Within ωB97X-D3(BJ), a ligand-exchange intermediate for TaCl5(g) + Al(C2H5)3(g) → Ta(C2H5)Cl4(g) + Al(C2H5)2Cl(g) (singlet, with both the old and the new bonds) is found to have an entropy at 298 K and 1 bar relative to the separated reactants of -203.8 J/(mol K), a Ta-H distance (additional bond between the two reactants) of 2.19 Å, a Ta-H Mayer bond order (additional bond between the two reactants) of 0.14 and a total Hirshfeld charge on the first reactant's atoms of 0.03 e.
Within ωB97X-D3(BJ), the reactant complex of the gas-phase reaction Hf(N(CH3)2)3Cp + Si(OH)(NH2)3 → Hf(OSi(NH2)3)(N(CH3)2)2Cp + HN(CH3)2 (singlet; second reactant: a molecular model of a silanol on nitride; surface modeled: silicon nitride) is found to have an entropy at 298 K and 1 bar relative to the separated reactants of -201.1 J/(mol K) and a total Hirshfeld charge on the first reactant's atoms of 0.08 e.
Within ωB97X-D3(BJ), an intermediate in the insertion reaction Ti(CH3)Cl3 + SiH2 → Ti(SiH2Cl)(CH3)Cl2 in the gas phase (singlet, with both the old and the new bonds) is found to have an entropy at 298 K and 1 bar relative to the separated reactants of -154.7 J/(mol K) and a total Hirshfeld charge on the first reactant's atoms of -0.13 e.
Within ωB97X-D3(BJ), a ligand-exchange intermediate for CuI(g) + AlCl3(g) → CuCl(g) + AlCl2I(g) (singlet, with both the old and the new bonds) is found to have an entropy at 298 K and 1 bar relative to the separated reactants of -143.5 J/(mol K) and a total Hirshfeld charge on the first reactant's atoms of 0.28 e.
Within ωB97X-D3(BJ), the product complex for Si(CH3)3(OCH3) + Si(O)(OSiH3)3 → Si(CH2)(CH3)2(OCH3) + Si(OH)(OSiH3)3 in the gas phase (doublet; second reactant: a molecular model of a non-bridging oxygen, which is an Si-O radical; surface modeled: silica) is found to have an entropy at 298 K and 1 bar relative to the separated reactants of -204.2 J/(mol K), a total Hirshfeld charge on the first reactant's atoms of 0.28 e and a net spin population on the first reactant's atoms of 0.97.
Within ωB97X-D3(BJ), the product complex of the gas-phase ligand exchange Pt(acac)2 + Zn(C2H5)2 → Pt(C2H5)(acac) + Zn(C2H5)(acac) (singlet; acac: acetylacetonate) is found to have an entropy at 298 K and 1 bar relative to the separated reactants of -182.9 J/(mol K), a O-Zn distance (additional bond between the two reactants) of 2.17 Å, a O-Zn Mayer bond order (additional bond between the two reactants) of 0.21 and a total Hirshfeld charge on the first reactant's atoms of 0.02 e.
the encounter complex of MoCl4 and SiF2 preceding the gas-phase insertion that yields Mo(SiClF2)Cl3 (triplet) was studied in ωB97X-D3(BJ), where its entropy at 298 K and 1 bar relative to the separated reactants equals -147.9 J/(mol K), its Mo-F distance (additional bond between the two reactants) equals 2.29 Å, its Mo-F Mayer bond order (additional bond between the two reactants) equals 0.20, its total Hirshfeld charge on the first reactant's atoms equals 0.03 e and its net spin population on the first reactant's atoms equals 1.97.
Within ωB97X-D3(BJ), the post-reaction complex for the gas-phase silyl transfer TiF4 + SiHCl3 → Ti(SiCl3)F3 + HF (singlet) is found to have an entropy at 298 K and 1 bar relative to the separated reactants of -136.0 J/(mol K) and a total Hirshfeld charge on the first reactant's atoms of -0.15 e.
Within ωB97X-D3(BJ), the reactant complex of the gas-phase oxidative addition Pt(CH3)2 + SiH2Cl2 → PtH(SiHCl2)(CH3)2 (singlet) is found to have an entropy at 298 K and 1 bar relative to the separated reactants of -168.3 J/(mol K), a Pt-Cl distance (additional bond between the two reactants) of 2.55 Å, a Pt-Cl Mayer bond order (additional bond between the two reactants) of 0.24 and a total Hirshfeld charge on the first reactant's atoms of 0.00 e.
Within ωB97X-D3(BJ), the product complex of the gas-phase reaction Ru(C2H5)Cp(CO)2 + SiCl(OSiH3)3 → RuCpCl(CO)2 + Si(OSiH3)3(CH2CH3) (singlet; second reactant: a molecular model of a chloride; surface modeled: silica) is found to have an entropy at 298 K and 1 bar relative to the separated reactants of -204.4 J/(mol K) and a total Hirshfeld charge on the first reactant's atoms of 0.36 e.
the product-side complex on the gas-phase ligand-exchange pathway from WCl5 + AlI3 to WCl4I + AlClI2 (doublet) was studied in ωB97X-D3(BJ), where its entropy at 298 K and 1 bar relative to the separated reactants equals -181.7 J/(mol K), its Cl-Al distance (additional bond between the two reactants) equals 2.23 Å, its Cl-Al Mayer bond order (additional bond between the two reactants) equals 0.76, its total Hirshfeld charge on the first reactant's atoms equals 0.06 e and its net spin population on the first reactant's atoms equals 0.89.
the product-side complex on the gas-phase ligand-exchange pathway from Ga(CH3)3 + BH3 to GaH(CH3)2 + BH2CH3 (singlet) was studied in ωB97X-D3(BJ), where its entropy at 298 K and 1 bar relative to the separated reactants equals -152.9 J/(mol K), its Ga-B distance (additional bond between the two reactants) equals 2.22 Å, its Ga-B Mayer bond order (additional bond between the two reactants) equals 0.32, its Ga-H distance (additional bond between the two reactants) equals 1.78 Å, its Ga-H Mayer bond order (additional bond between the two reactants) equals 0.42 and its total Hirshfeld charge on the first reactant's atoms equals 0.17 e.
a ligand-exchange intermediate for MoCl5(g) + AlI3(g) → MoCl4I(g) + AlClI2(g) (doublet, with both the old and the new bonds) was studied in ωB97X-D3(BJ), where its entropy at 298 K and 1 bar relative to the separated reactants equals -184.3 J/(mol K), its total Hirshfeld charge on the first reactant's atoms equals 0.11 e and its net spin population on the first reactant's atoms equals 0.98.
the reactant complex of the gas-phase reaction HfCpCl3 + cyclo[NHSiH2NHSiH2] → Hf(cyclo[NSiH2NHSiH2])Cl3 + CpH (singlet; second reactant: a molecular model of a silazane ring of two Si; surface modeled: silicon nitride) was studied in ωB97X-D3(BJ) (remark: a structure keeps a stray imaginary mode), where its entropy at 298 K and 1 bar relative to the separated reactants equals -186.9 J/(mol K).
Within ωB97X-D3(BJ), the reactant complex (RC) of MoCl5(g) + cyclo[OSiH2OSiH2OSiH2](g) → Mo(OSiH2OSiH2OSiH2Cl)Cl4(g) (doublet; second reactant: a molecular model of a siloxane ring of three Si; surface modeled: silica) is found to have an entropy at 298 K and 1 bar relative to the separated reactants of -180.8 J/(mol K), a total Hirshfeld charge on the first reactant's atoms of 0.01 e and a net spin population on the first reactant's atoms of 0.98.
Within ωB97X-D3(BJ), the reactant complex of the gas-phase protolysis Cu(Me-amd) + N2H4 → Cu(NH2NH) + HMe-amd (singlet; HMe-amd: N,N'-dimethylacetamidine, Me-amd: N,N'-dimethylacetamidinate) is found to have an entropy at 298 K and 1 bar relative to the separated reactants of -166.5 J/(mol K) and a total Hirshfeld charge on the first reactant's atoms of -0.13 e.
the reactant complex of the gas-phase reaction MoH2Cp2 + cyclo[OSiH2OSiH2OSiH2OSiH2] → MoH(OSiH2OSiH2OSiH2OSiH3)Cp2 (singlet; second reactant: a molecular model of a siloxane ring of four Si; surface modeled: silica) was studied in ωB97X-D3(BJ), where its entropy at 298 K and 1 bar relative to the separated reactants equals -177.6 J/(mol K) and its total Hirshfeld charge on the first reactant's atoms equals 0.04 e.
the product complex of the gas-phase silylation Co(acac)2 + SiH4 → Co(SiH3)(acac) + Hacac (quartet; Hacac: acetylacetone (enol), acac: acetylacetonate) was studied in ωB97X-D3(BJ), where its entropy at 298 K and 1 bar relative to the separated reactants equals -112.0 J/(mol K), its total Hirshfeld charge on the first reactant's atoms equals 0.12 e and its net spin population on the first reactant's atoms equals 2.90.
the reactant complex of the gas-phase abstraction Pt(MeCp)(CH3)3 + Cl → Pt(MeCp)(CH2)(CH3)2 + HCl (doublet) was studied in ωB97X-D3(BJ), where its entropy at 298 K and 1 bar relative to the separated reactants equals -117.1 J/(mol K), its Pt-Cl distance (additional bond between the two reactants) equals 2.39 Å, its Pt-Cl Mayer bond order (additional bond between the two reactants) equals 0.68, its total Hirshfeld charge on the first reactant's atoms equals 0.41 e and its net spin population on the first reactant's atoms equals 1.00.
the reactant complex for gas-phase oxidative addition of CH3CH2I to Ru(C6H6) to give Ru(C2H5)(C6H6)I (triplet) was studied in ωB97X-D3(BJ) (ωB97X-V for some structures), where its entropy at 298 K and 1 bar relative to the separated reactants equals -133.0 J/(mol K).
an intermediate of the gas-phase ligand exchange MoI4 + Al(CH3)2Cl → MoClI3 + Al(CH3)2I (triplet, with both the old and the new bonds) was studied in ωB97X-D3(BJ), where its entropy at 298 K and 1 bar relative to the separated reactants equals -170.6 J/(mol K), its total Hirshfeld charge on the first reactant's atoms equals 0.09 e and its net spin population on the first reactant's atoms equals 1.94.
Within ωB97X-D3(BJ), the reactant complex for gas-phase oxidative addition of HI to RhCl(PF3) to give RhHClI(PF3) (triplet) is found to have an entropy at 298 K and 1 bar relative to the separated reactants of -121.1 J/(mol K), a total Hirshfeld charge on the first reactant's atoms of -0.19 e and a net spin population on the first reactant's atoms of 1.88.
Within ωB97X-D3(BJ), the reactant adduct in the vapor-phase ligand-exchange step SiH3N(CH3)2 + BH3 → SiH4 + BH2N(CH3)2 (singlet) is found to have an entropy at 298 K and 1 bar relative to the separated reactants of -163.7 J/(mol K) and a total Hirshfeld charge on the first reactant's atoms of 0.38 e.
Within ωB97X-D3(BJ), an intermediate of the gas-phase ligand exchange Cu(Me-amd) + Zn(C2H5)2 → Cu(C2H5) + Zn(Me-amd)(C2H5) (singlet, with both the old and the new bonds; Me-amd: N,N'-dimethylacetamidinate) is found to have an entropy at 298 K and 1 bar relative to the separated reactants of -202.7 J/(mol K), a Cu-Zn distance (additional bond between the two reactants) of 2.38 Å, a Cu-Zn Mayer bond order (additional bond between the two reactants) of 0.28 and a total Hirshfeld charge on the first reactant's atoms of 0.10 e.